Q: What does PET-OMat-S (machine-learned potential) give for the neutral In vacancy (site 3 of 4) in AlAs₂In₂P in P3m1 (48-atom simulation cell, with respect to the elemental phases)?
A: The formation energy is 2.7 eV.

Task: estimate the PBEsol result for a S substitutional on Br (site 1 of 3) in Br₅KTl₄ in Immm (1 out of 15) (remark: doubtful: it relaxed to a cell whose proportions differ from the given one's by over 8%).
Answer: substitution energy 2.3 eV

Task: estimate the r2SCAN result for a slab cut parallel to the (101) plane of CCo₄Fe₂Ge₂ (film thickness ~12 Å, {111}-oriented with respect to the parent cubic axes, Ir in place of the outermost Co).
Answer: density of states within about 0.2 eV of the Fermi level 0.596 states/eV per atom, spin polarisation near the Fermi level -31.26 % and largest spin moment on one atom 2.721 μB

Task: estimate the HSE06 result for Hf₂Sc₇ in P3̄1m.
Answer: bulk modulus 64 GPa

Task: estimate the r2SCAN result for a neutral Ni vacancy in Sc2NiAl in Pmm2 (32-atom cell, from the pure elements).
Answer: formation energy 1.6 eV

Q: What does HSE06 give for LiPb5Cd2Te8 in P1 (far pair)?
A: The calculated widest gap near the Fermi level is 0.365 eV and the calculated gap between filled and empty levels is 0.000 eV.

Q: What does r2SCAN give for a Cu substitutional on Au (next to 11 Au, 1 Pt and 1 Sr) in Au₁₁PtSr in P1̄ (1 out of 22)?
A: The substitution energy is 0.2 eV.

Task: estimate the PET-OMAD-S (machine-learned potential) result for a neutral P vacancy (next to 4 Ga) in InGa3P2As2 in Amm2 (32-atom cell, from the pure elements).
Answer: formation energy 3.2 eV

Task: estimate the B3LYP result for Ba₄BiO₂P₂SbZn₄ in P1 (remark: doubtful: it includes the strain energy of another functional's geometry).
Answer: energy of mixing from Ba2Zn2PSbO and Ba2Zn2PBiO in the Cm structure 0.310 meV/atom

Task: estimate the r2SCAN result for a Cl substitutional on C (next to 3 Hf, 1 Nb and 2 V) in C₄Hf₂NbV in P1̄ (1 out of 16).
Answer: lattice constant a 3.199 Å, lattice constant b 5.561 Å, lattice constant c 5.562 Å, mean distance from the doped site to its 6 nearest neighbours 2.526 Å and change in volume per atom 3.629 %

Task: estimate the vdW-DF2 result for the neutral Sr vacancy in AgBi₄Pd₃Sr₂ in P4̄m2 (30-atom simulation cell, with respect to the elemental phases) (remark: doubtful: it includes the strain energy of another functional's geometry).
Answer: formation energy 2.7 eV

Task: estimate the r2SCAN result for CoInSc₃ in P6₃/mmc.
Answer: density of states within about 0.4 eV of the Fermi level 0.783 states/eV per atom

Q: What does MS-PBEl give for a LiO₃Ru(112̄0) slab in R3c (5.0 Å thin film)?
A: The density of states within about 0.2 eV of the Fermi level is 0.530 states/eV per atom.

Q: What does SevenNet-0 (machine-learned potential) give for Mn substituting for Ni (next to 6 Fe and 6 Ni) in Fe2Ni7 in P-31m (1 in 21)?
A: The substitution energy is 0.4 eV.

Q: What does r2SCAN give for an AlNaPo₂(101) slab in I4/mcm (8.0 Å thin film)?
A: The ionization potential is 5.1 eV.

Task: estimate the r2SCAN+D3(BJ) result for the (001) surface of IrIn2O6 in P42/mnm (9.8 Å film) (remark: doubtful: it includes the strain energy of another functional's geometry).
Answer: surface energy 1.8 J/m²